Computed values

Task: estimate the DD-RSH-CAM result for O vacancy in Zn3O(SO4)2 (P21/m) (site 2e at 0.98 0.25 0.51) (remark: further charges may be stable).
Answer: transition level above valence band (+2/0) 3.81 eV and transition level below conduction band (+2/0) 4.54 eV

Task: estimate the r²SCAN with HSE06 band edges result for the O vacancy in orthorhombic LaRhO₃ (8d site (0.2, 0.55, 0.7)) (remark: further charges may be stable).
Answer: zero phonon line (hole capture at charge -1) 1.44 eV, relaxation energy (hole capture at charge -1) 0.22 eV, mean phonon energy (hole capture at charge -1) 35 meV, lower bound on the Huang Rhys factor (hole capture at charge -1) 6.2, classical barrier to nonradiative capture (hole capture at charge -1) 1.73 eV and emission peak if radiative (hole capture at charge -1) 1.23 eV

Task: estimate the r2SCAN meta-GGA result for Bi in dilute solid solution in Ge1 Si1 Ti2 (#11) (remark: it replaces Ge; with a chemical potential of 0.0 eV for the replaced atom).
Answer: heat of solution from its element 2.53 eV

Task: estimate the r2SCAN meta-GGA result for AlCrTaO6 (P42nm).
Answer: theoretical least direct gap 0.25 eV and theoretical band gap with spin-orbit coupling 0.21 eV